DFT results

Within HSE06, an O vacancy with added F near the interface of amorphous Al2O3 on amorphous SiO2 (5.2 Å into the amorphous Al2O3 from interface 1) (remark: one site in one model; a metastable level; the glass itself may hold the carrier; this method missed its lab check) is found to have a trap energy ET − EV for the 0/-1 transition, with respect to the a-Al₂O₃ valence band of 4.50 eV.